Calculated properties

According to DFT-HSE06, a silicon dangling bond back-bonded to one oxygen and two germanium atoms near the interface of HfO2/SiO2 on Si0.75Ge0.25(001) biaxially strained to match silicon (0.4 Å deep in Si0.75Ge0.25 from interface 4, the bottom (001) face of Si0.75Ge0.25 in contact with SiO2) (remark: one site in one model; one charge is only metastable; this method failed its lab check on Si and SiC) has a (+1/0) charge transition level above the VBM of Si0.75Ge0.25 of -0.04 eV, a (+1/0) charge transition level below the CBM of Si0.75Ge0.25 of 0.95 eV, a defect level (+1/0) above EV of a-HfO2 of 3.47 eV, an EC − Et (+1/0, a-HfO2) of 2.09 eV, a defect level (+1/0) above EV of a-SiO2 of 4.04 eV and an EC − Et (+1/0, a-SiO2) of 3.44 eV.